Crystal; System; Theory; Remark; Result
indium zinc oxide (amorphous, 2 In per 1 Zn); Zn atom (bonded to 4 O at 1.93 to 2.03 Å) (the higher in coupling of 2 such), defect-free, quenched sample 4; r2SCAN with semicore states; "such values missed their lab check; a learned potential made the glass; the sign means little, as η is near 1"; nuclear quadrupole coupling constant C_Q of ⁶⁷Zn 17.8 MHz
indium zinc oxide (amorphous, 1 In per 5 Zn); "Zn atom (bonded to 4 O; to 5 O without the defect; 3.32 Å from the defect) at an O vacancy holding two H (charge 0; as two H on metals; the missing O was bonded to 2 In and 2 Zn; nearest metals Zn at 1.9 Å, In at 2.2 Å, In at 2.5 Å, Zn at 2.7 Å and Zn at 3.6 Å)"; HSE06 on r2SCAN geometries; "such values missed their lab check; a learned potential made the glass"; nuclear quadrupole coupling constant C_Q of ⁶⁷Zn 26.1 MHz
amorphous 5:1:6 indium-gallium-zinc oxide; "Zn atom (bonded to 5 O; 2.36 Å from the defect) at interstitial H (charge -1; as a hydroxyl; nearest metals Zn at 2.4 Å, Zn at 2.4 Å, Zn at 2.4 Å, Ga at 2.6 Å and In at 2.7 Å)"; LAK on r2SCAN geometries; "such values missed their lab check; a learned potential made the glass; it may ionize in a larger cell; metals trap two of the electrons, and in HSE06 such forms are almost never as stable as charge +1; includes a lasting rearrangement of the glass; the sign means little, as η is near 1"; nuclear quadrupole coupling constant C_Q of ⁶⁷Zn -20.1 MHz
amorphous 2:1:3 indium-gallium-zinc oxide; "Zn atom (bonded to 4 O; 3.56 Å from the defect) at an O vacancy holding two H (charge 0; as two H on metals; the missing O was bonded to 2 In and 2 Zn; nearest metals In at 2.2 Å, In at 2.2 Å, Zn at 2.4 Å, Zn at 3.1 Å and Zn at 3.1 Å)"; HSE06 on r2SCAN geometries; "such values missed their lab check; a learned potential made the glass"; nuclear quadrupole coupling constant C_Q of ⁶⁷Zn 22.8 MHz
amorphous 1:3:6 indium-gallium-zinc oxide; "Zn atom (bonded to 4 O; 3.26 Å from the defect) at interstitial H (charge -1; as H on metal; nearest metals Zn at 1.7 Å, Zn at 1.7 Å, Zn at 3.1 Å, Zn at 3.1 Å and Zn at 3.3 Å)"; LAK on r2SCAN geometries; "such values missed their lab check; a learned potential made the glass; usually not the lowest form at this charge"; nuclear quadrupole coupling constant C_Q of ⁶⁷Zn 17.0 MHz
gallium zinc oxide (amorphous, 1 Ga per 1 Zn); Zn atom (bonded to 4 O at 1.93 to 2.06 Å), defect-free, quenched sample 6; r2SCAN with semicore states; "such values missed their lab check; a learned potential made the glass"; nuclear quadrupole coupling constant C_Q of ⁶⁷Zn -17.4 MHz
indium zinc oxide (amorphous, 1 In per 3 Zn); "Zn atom (neighbours O at 1.91, 1.98 and 2.06 Å; H at 1.65 Å; nearest metal Zn at 2.69 Å; 1.65 Å from the defect) at an O vacancy holding one H (charge +1; as H on metal; the missing O was bonded to 1 In and 3 Zn; nearest metals Zn at 2.0 Å, Zn at 2.1 Å, In at 2.4 Å, Zn at 2.8 Å and Zn at 3.4 Å)"; LAK on r2SCAN geometries; "such values missed their lab check; a learned potential made the glass"; "nuclear quadrupole coupling constant C_Q of ⁶⁷Zn 14.6 MHz; η (EFG) 0.55"
amorphous In-Zn oxide (In:Zn = 1:2); "Zn atom (bonded to 4 O; 3.72 Å from the defect) at an O vacancy with two H 4.3 Å away (charge 0; as two H on metals; the missing O was bonded to 4 In; the metals nearest to the vacant site are In at 2.2 Å, In at 2.7 Å, In at 2.7 Å, In at 2.9 Å and Zn at 3.0 Å)"; DFT (r2SCAN); "such values missed their lab check; a learned potential made the glass; includes a lasting rearrangement of the glass"; "nuclear quadrupole coupling constant C_Q of ⁶⁷Zn 10.9 MHz; η (EFG) 0.40"
amorphous Ga-Zn oxide (Ga:Zn = 1:2); "Zn atom (bonded to 4 O; 3.30 Å from the defect) at an O vacancy holding one H (charge -1; as H on metal; the missing O was bonded to 4 Zn; nearest metals Zn at 1.7 Å, Zn at 2.0 Å, Zn at 2.3 Å, Zn at 2.7 Å and Zn at 3.3 Å)"; LAK on r2SCAN geometries; "such values missed their lab check; a learned potential made the glass; it may ionize in a larger cell; metals trap two of the electrons, and in HSE06 such forms are almost never as stable as charge +1; includes a lasting rearrangement of the glass"; nuclear quadrupole coupling constant C_Q of ⁶⁷Zn 26.9 MHz
gallium zinc oxide (amorphous, 1 Ga per 5 Zn); "Zn atom (bonded to 4 O; 3.60 Å from the defect) at an O vacancy (charge 0; the missing O was bonded to 1 Ga and 3 Zn; nearest metals Zn at 1.5 Å, Zn at 1.6 Å, Zn at 1.6 Å, Ga at 2.6 Å and Zn at 3.2 Å)"; LAK on r2SCAN geometries; "such values missed their lab check; a learned potential made the glass"; nuclear quadrupole coupling constant C_Q of ⁶⁷Zn -15.7 MHz
amorphous 1:3:2 indium-gallium-zinc oxide; Zn atom (bonded to 5 O at 1.90 to 2.38 Å), defect-free, quenched sample 6; LAK on r2SCAN geometries; "such values missed their lab check; a learned potential made the glass"; nuclear quadrupole coupling constant C_Q of ⁶⁷Zn -25.9 MHz